Calculated properties

Formula  System  Theory  Remark  Core-level C 1s binding-energy shift (relative to C bonded to 3 H and Hf in gaseous Hf(MeCp)2Me(OMe)) [eV]
α-cristobalite SiO2(101) with 4.9 single silanols per nm²  C atom (in C8H13HfO; bonded to 3 H and Hf) of the adsorbed product of the step O-H* + Hf(MeCp)2Me(OMe) → O-Hf(MeCp)Me(OMe)* + MeCpH, coverage 0.61 per nm²  PBEsol ΔSCF on r2SCAN+rVV10 geometries  not checked against measurements; the product may have lower forms  0.38